Computed values

compound, symmetry, case, method, remark, result, measured
BaSrZrTiO6, I-4, -, DFT-PBE, doubtful: it includes the strain energy of another functional's geometry, formation energy per atom -3.17 eV atom⁻¹, -
Sc4SeTe5, Cm, "2D form, 1 monolayer", rVV10, -, calculated smallest direct gap 0.423 eV, -
Y2ScGaN4, Cm, "(010) surface, 8.1 Å film", DFT-r2SCAN, -, calculated energy gap 0.94 eV, -
AuCuTi2 (110) surface, P4mm, slab thickness = 4.5 Å, WC, doubtful: it includes the strain energy of another functional's geometry, γ_surf 2.02 J/m², -
BeMgO2, P3m1, -, SevenNet-l3i5 (machine-learned potential), -, formation energy per atom -2.51 eV atom⁻¹, -
rock-salt CsCl, Fm-3m, "neutral Cs vacancy, 32-atom cell", DFT-PBEsol, -, cell spin magnetic moment 0.972 μB; maximum atom-resolved spin moment 0.051 μB, -
Se (selenium), P3121, "neutral Cu interstitial, calculated in a cell of 27 atoms", DFT (LDA), -, largest displacement magnitude among host-lattice atoms 0.368 Å, -
In2PAs, P3m1, "(11-20) surface, 4.2 Å film", PBE0@PBE, -, calculated energy gap 3.19 eV, -
BiInSe2Te, R3m, "sheet, 1 layer", PBE+D3(BJ), -, calculated energy gap 0.88 eV, -
Ni3SnO4, -, sheet, DFT-PBE, doubtful, work function φ 4.41 eV, -
rock-salt LaTe, Fm-3m, -, DFT-PBEsol, -, calculated energy gap 0.00 eV, "band gap 0 eV (NaCl type, a metal, no gap)"
MgO4Zn3 (010) surface, Cm, slab thickness = 8.1 Å, DFT-r2SCAN, -, CBM depth below vacuum 3.79 eV, -